formula  case  theory  remark  result
amorphous In-Ga-Zn-O (In:Ga:Zn = 1:1:4)  O atom (neighbours Ga at 1.80 Å (which has 4 O), Zn at 1.96 Å (4 O), In at 2.16 Å (5 O); 2.72 Å from the defect) at interstitial H (charge -1; as H on metal; nearest metals Zn at 1.6 Å, Zn at 1.9 Å, Zn at 2.6 Å, Zn at 2.8 Å and Zn at 2.9 Å)  r2SCAN ΔSCF  not checked against measurements; a learned potential made the glass; usually not the lowest form at this charge; includes a lasting rearrangement of the glass; without the cell's charged background, about 0.2 eV higher per unit of positive charge  O 1s binding energy relative to the average for oxygen in the defect-free film -0.16 eV
monoclinic hafnium oxide  Si hopping between interstitial positions, path: the lowest for long-range travel within one plane, charge +4  r2SCAN meta-GGA  not checked against measurements  lowest principal value of the migration dipole tensor, P_saddle − ⟨P_ground⟩ with the ground state averaged over its orientations (positive when it dilates the lattice) -19.9 eV; middle principal value of the elastic dipole difference between the transition state and the orientational average of the ground state, positive for expansion 5.0 eV; largest eigenvalue of ΔP_ij = P_ij(saddle) − ⟨P_ij(ground state)⟩ averaged over orientations (positive for lattice expansion) 17.1 eV
bare Mo(110)  C atom (in C10H24MoN3; bonded to 3 H and N; one of 2 alike) of reacted Mo(NtBu)2(NMe2)2 (split into C10H24MoN3 (on Mo) and C2H6N (on Mo)), coverage 0.65 per nm²  r2SCAN ΔSCF on r2SCAN+rVV10 geometries  not checked against measurements; other products may be lower  core-level C 1s binding-energy shift (relative to C bonded to 3 H and N in gaseous Mo(NtBu)2(NMe2)2, after adding the adsorbate-free surface's work function) -0.64 eV; initial-state part of the C 1s shift (relative to C bonded to 3 H and N in gaseous Mo(NtBu)2(NMe2)2, after adding the adsorbate-free surface's work function) 1.44 eV; final-state (screening) part of the C 1s shift (relative to C bonded to 3 H and N in gaseous Mo(NtBu)2(NMe2)2, after adding the adsorbate-free surface's work function) -2.08 eV
isolated neutral Kr–Sn atom pair  lowest electronic state found, the interaction energy over the bare nuclei's repulsion  scalar-relativistic r2SCAN  not checked against measurements  Coulomb screening factor for atoms 1.3 Å apart 0.00339; Coulomb screening factor for atoms 1.4 Å apart 0.00254; Coulomb screening factor for atoms 1.5 Å apart 0.00189; Coulomb screening factor for atoms 1.6 Å apart 0.00140; Coulomb screening factor for atoms 1.8 Å apart 0.000760; Coulomb screening factor for atoms 2 Å apart 0.000401
gas-phase reaction HfI4 + Si(NH2)(OSiH3)3 → Hf(NHSi(OSiH3)3)I3 + HI  second reactant: a molecular model of an amino group on oxide; surface modeled: silicon oxynitride  ωB97X-D3(BJ)  the new group bends back onto the metal, which a surface may not allow  length of the newly formed Hf–N bond in the first product 2.04 Å; MBO of the newly formed Hf–N bond in product 1 1.07; Hirshfeld atomic charge of hafnium in product 1 0.50 e
gaseous InOCl  name: chlorooxoindium  ωB97M-V without VV10//ωB97X-D3(BJ)  -  total dipole moment 3.40 D
amorphous In-Ga-Zn-O (In:Ga:Zn = 1:3:6)  O atom (bonded to 2 In and 2 Zn; 2.76 Å from the defect) at an O vacancy (charge +2; the missing O was bonded to 1 In and 2 Zn; nearest metals In at 2.3 Å, Zn at 2.6 Å, Zn at 2.9 Å, Zn at 2.9 Å and Zn at 3.1 Å)  HSE06 on r2SCAN geometries  such values missed their lab check; a learned potential made the glass  ¹⁷O quadrupole coupling constant (C_Q) -4.61 MHz
gas-phase reaction CH3CHNC(CH3)NC(CH2)CH3 → CH3CHNC(CH3)NH + CH2CCH2  -  r2SCAN-D4//PBE0-D3(BJ)  not checked against measurements  reaction enthalpy at 298 K 139.9 kJ/mol